Computed values

tribarium tungstate (#12); r2SCAN; calculated bandgap: 3.05 eV